Simulation summary

[GGA-PBEsol] substitutional B on Si sites at the CoSi(001)/TiN(111) interface (B20 CoSi, N-terminated TiN), one solute atom per 1.15 nm², matched at 6:15 surface cells, rotated by 0°, TiN strained by 1.5% and -2.4% (remark: not checked against measurements; an idealized interface, with no sites tried inside the TiN; the interface was relaxed in a higher electronic state; the solute relaxes over 1 Å off that site): solute binding energy at the most stable site relative to a substitutional site in bulk CoSi, negative if bound = -0.58 eV
[r²SCAN] Cu substituted at Co sites of the B20 CoSi(001)/WC-type TaN(0001) coincidence interface, Ta-terminated on the TaN side, substituting on the most compressed Co site, one solute atom per 1.54 nm², matched at 8:21 surface cells, rotated by 0°, TaN strained by -0.5% and -1.5% (remark: not checked against measurements; an idealized interface, with no sites tried inside the TaN; r2SCAN probably overstates its magnetism; the host has moments that may be an artifact; the interface was relaxed in a higher electronic state): solute segregation energy, referenced to a substitutional site in bulk CoSi (negative values favour segregation) = 0.08 eV
[r²SCAN] Cu substituting for Co at the coincidence interface of B20 CoSi(001) with O-terminated α-quartz SiO2(0001), substituting on the most compressed Co site, one solute atom per 1.54 nm², matched at 8:7 surface cells, rotated by 0°, SiO2 strained by 2.9% and 1.8% (remark: not checked against measurements; an idealized interface, with no sites tried inside the SiO2; the partner has distorted; r2SCAN probably overstates its magnetism; the host has moments that may be an artifact; the interface was relaxed in a higher electronic state): solute segregation energy, referenced to a substitutional site in bulk CoSi (negative values favour segregation) = 0.36 eV